First-principles data

Task: estimate the r2SCAN+rVV10 shifted to the HSE06 gap result for BaBiTe2F [P4/nmm].
Answer: direct absorption at 589 nm 65 per μm

Task: estimate the r2SCAN shifted to the HSE06 gap result for Pd3CaRb2F12 [P-1, triclinic].
Answer: computed onset above band gap 0.11 eV, onset of direct absorption at 10 per μm 3.07 eV, direct absorption at 589 nm 0.00 per μm and efficiency of an ideal solar cell 0.5 μm thick by direct absorption 7.3 %

Q: What does r²SCAN give for Sn6Ir4Sr [I-42m, tetragonal]?
A: The quadrupole coupling size (Ir) is 154 MHz and the highest NQR line (Ir) is 82.5 MHz.

Q: What does r²SCAN give for NbGaCa2O6 [C2/m, monoclinic]?
A: The hole polaron mass is 7.7 m_e.

Q: What does HSE06 + SOC give for free holes in In2Ag2SiSe6 [Cc, monoclinic]?
A: The highest power factor over relaxation time (900 K) is 29 ×10¹⁰ W/(m K² s).

Task: estimate the r²SCAN result for the 193Ir Mössbauer spectrum of Ga4Ir2Ba3 [C2/m, monoclinic].
Answer: quadrupole splitting (Ir) 2.02 mm/s, field gradient Vzz (Ir) 12.2 ×10²¹ V/m² and field gradient's asymmetry (Ir) 0.66

Q: What does r2SCAN + SOC give for Mn4NbHf [F-43m, cubic]?
A: The magnetic anisotropy constant is 1.13 MJ/m³ and the magnetic anisotropy energy is 0.16 meV per magnetic atom.

Task: estimate the r2SCAN+rVV10 result for the TaP (001) (I4_1md)/Ba2ZrS4 (001) (I4/mmm) interface (remark: this method failed a lab check: work of separation).
Answer: work of separation 0.50 J/m²